wurtzite AlN (space group P63mc), P on Al's site, neutral, averaged over directions by HSE06 (partly with r²SCAN force constants) + T-matrix and Boltzmann transport (remark: the same calculation in r2SCAN missed its lab check) → n<sub>defect</sub> for a 10% reduction in κ<sub>L</sub> at 300 K 3.4e+18 cm⁻³, n<sub>defect</sub> for a 50% reduction in κ<sub>L</sub> at 300 K 5.9e+19 cm⁻³
zinc-blende GeSi (space group F-43m), interstitial Al, ordered model, charge +1, no free-carrier scattering by PBEsol (partly with r²SCAN force constants) + T-matrix and Boltzmann transport (remark: the same calculation in r2SCAN missed its lab check on dopants that give free carriers; from a small supercell, whose images affect the defect strongly; the real, disordered material conducts heat much less well) → n<sub>defect</sub> for a 10% reduction in κ<sub>L</sub> at 300 K 9.7e+18 cm⁻³, n<sub>defect</sub> for a 50% reduction in κ<sub>L</sub> at 300 K 1.5e+20 cm⁻³
zincblende boron nitride, Cl<sub>N</sub>, charge state +1, 1 unpaired electron, free-carrier scattering neglected by HSE06 (partly with r²SCAN force constants) + T-matrix and Boltzmann transport (remark: the same calculation in r2SCAN missed its lab check on dopants that give free carriers; the defect's scattering is probably a little low; leaves out scattering by the defect's spin or reorientation) → n<sub>defect</sub> for a 10% reduction in κ<sub>L</sub> at 300 K 4.9e+18 cm⁻³, n<sub>defect</sub> for a 50% reduction in κ<sub>L</sub> at 300 K 9.1e+19 cm⁻³
wurtzite zinc oxide (space group #186), oxygen vacancies, direction-averaged value for charge-neutral defects by r²SCAN + T-matrix and Boltzmann transport (remark: this method missed its lab check; a lower structure may have been missed; this charge state may not be the stable one) → n<sub>defect</sub> for a 10% reduction in κ<sub>L</sub> at 300 K 1.9e+19 cm⁻³, n<sub>defect</sub> for a 50% reduction in κ<sub>L</sub> at 300 K 3.1e+20 cm⁻³